First-principles data

r2SCAN + spin-orbit coupling run on InTeO3F [P2_1/c], electrons finished: highest power factor over relaxation time (300 K) = 9.5 ×10¹⁰ W/(m K² s), highest power factor over relaxation time (600 K) = 21 ×10¹⁰ W/(m K² s), highest power factor over relaxation time (900 K) = 30 ×10¹⁰ W/(m K² s)
HSE06 + spin-orbit coupling run on Sc5YN6 [C2/m], electrons finished: highest power factor over relaxation time (300 K) = 10 ×10¹⁰ W/(m K² s), highest power factor over relaxation time (600 K) = 27 ×10¹⁰ W/(m K² s), highest power factor over relaxation time (900 K) = 48 ×10¹⁰ W/(m K² s)
r2SCAN + spin-orbit coupling run on SrCaZnN2 [I4mm], holes (remark: The undoped crystal's own electrons and holes change the coefficient by 10 μV/K or more up to 10¹⁸ per cm³ at 900 K, and the second set's often at heavier doping and lower temperature too. Those values hang on the gap, and on giving electrons and holes the same relaxation time. r2SCAN usually makes a gap too narrow. HSE06 gives these bands a gap of 1.68 eV) finished: highest power factor over relaxation time (300 K) = 15 ×10¹⁰ W/(m K² s), highest power factor over relaxation time (600 K) = 34 ×10¹⁰ W/(m K² s), highest power factor over relaxation time (900 K) = 49 ×10¹⁰ W/(m K² s)
r2SCAN + spin-orbit coupling run on Ca2Ge3O8 [C2/m], holes finished: highest power factor over relaxation time (300 K) = 23 ×10¹⁰ W/(m K² s), highest power factor over relaxation time (600 K) = 25 ×10¹⁰ W/(m K² s), highest power factor over relaxation time (900 K) = 25 ×10¹⁰ W/(m K² s)